triclinic MoV₄ (P1̄)
functional: PBEsol
DOS within ~0.4 eV of EF: 1.315 states/eV per atom

FeIr5 (Cmmm), -1.2% uniaxial strain along [100]
functional: TPSS
DOS within ~0.4 eV of EF: 1.052 states/eV per atom
largest local magnetic moment (spin contribution): 2.606 Bohr magnetons

TiMo2SiC2 (P63/mmc)
functional: PBEsol
DOS within ~0.4 eV of EF: 0.549 states/eV per atom
Voigt–Reuss–Hill shear modulus: 137.4 GPa
E_Hill: 350.6 GPa
elastic modulus C11: 411.2 GPa
elastic modulus C12: 174.7 GPa
elastic modulus C13: 195.5 GPa

Fe3Ni3Ga2 (Fmmm)
functional: r2SCAN
DOS within ~0.4 eV of EF: 0.749 states/eV per atom
near-EF spin polarization: -55.42 %
maximum zone-centre vibrational frequency of the computational cell: 298.3 1/cm
largest local magnetic moment (spin contribution): 2.943 Bohr magnetons

tetragonal SrRu₂Si₂ (I4/mmm)
functional: vdW-DF2
DOS within ~0.4 eV of EF: 0.433 states/eV per atom

orthorhombic Ta₂NbV₃Mn₆ (Cmmm), +1% (010) biaxial strain
functional: mBEEF
DOS within ~0.4 eV of EF: 0.357 states/eV per atom

tetragonal Mg₆CdZnTe₈ (P4/mmm)
functional: r2SCAN
remark: doubtful
DOS within ~0.4 eV of EF: 0.244 states/eV per atom

rhombohedral Mg₃CdPd₆Si₂ (R3m)
functional: r2SCAN
DOS within ~0.4 eV of EF: 0.253 states/eV per atom
maximum zone-centre vibrational frequency of the computational cell: 424.6 1/cm

orthorhombic ScHfRu₂ (Immm)
functional: r2SCAN
DOS within ~0.4 eV of EF: 0.503 states/eV per atom
maximum zone-centre vibrational frequency of the computational cell: 272.1 1/cm

rhombohedral Sr₂Mg₃Ga (R3̄m)
functional: SCAN
DOS within ~0.4 eV of EF: 0.656 states/eV per atom

tetragonal Co₂Pt₈ZnCd (I4/mmm), at 15 GPa
functional: MVS
DOS within ~0.4 eV of EF: 0.604 states/eV per atom
near-EF spin polarization: -46.15 %
largest local magnetic moment (spin contribution): 2.203 Bohr magnetons

CuHg3Al8 (Pm-3m)
functional: PBEsol
remark: doubtful
DOS within ~0.4 eV of EF: 0.278 states/eV per atom
formation energy referenced to the Fm3̄m phases of HgAl₂ and CuAl₂: -3.992 meV/atom

CaAg5 (F-43m)
functional: r2SCAN
DOS within ~0.4 eV of EF: 0.389 states/eV per atom
maximum zone-centre vibrational frequency of the computational cell: 237.7 1/cm

CuAl2-type Zr₂Ni
functional: HISS
DOS within ~0.4 eV of EF: 0.663 states/eV per atom

orthorhombic Zr₄Mo₄Al₃Ga (Amm2)
functional: SOGGA11
DOS within ~0.4 eV of EF: 0.577 states/eV per atom

orthorhombic SnCGeSi₅ (Pmm2)
functional: WC
DOS within ~0.4 eV of EF: 0.105 states/eV per atom